MgHgO2 (space group R-3m) | r2SCAN | high-frequency dielectric constant: 4.84 | lowest optical phonon frequency at Γ: 135 cm^-1 | highest Γ-point phonon frequency including LO–TO splitting: 744 cm^-1